{"formula": "rhombohedral tricalcium tungstate", "sg": "R-3, no. 148", "case": "(21-34)-oriented surface", "xc": "r2SCAN+U", "specific surface energy [J/m^2]": 1.05}